Computed values

Task: estimate the rev-vdW-DF2 result for cyclo[C(CHO)CHCHCHCH]* on Ir(100).
Answer: shortest O-Ir distance (adsorbate O, surface Ir) 2.09 Å, shortest C-Ir distance (adsorbate C, surface Ir) 2.12 Å, adsorbate O–C bond length 1.34 Å and maximum C-C bond length within the adsorbate 1.50 Å